DFT results

With harmonic transition-state theory on r²SCAN+rVV10//rev-vdW-DF2, we obtain for the SiH(a) → H(a) + Si(a) dissociation step on the Rh(100) facet (remark: the same calculation in rev-vdW-DF2 missed its lab check on barriers; the saddle is mainly another motion than the bond's breaking) a log10 of the forward rate constant in s⁻¹ (200 °C) of 7.4, a log10 of the forward rate constant in s⁻¹ (300 °C) of 8.4, a log10 of the forward rate constant in s⁻¹ (400 °C) of 9.1 and a log10 of the backward rate constant in s⁻¹ (300 °C, per site at unit coverages) of 5.7.
With DFT-HSE06, we obtain for Ce$_{\mathrm{Ta}}$ in Aurivillius-phase SrBi$_2$Ta$_2$O$_9$ (space group #36) (remark: not checked against measurements) a highest stable charge of 1 e and a lowest stable charge of -1 e.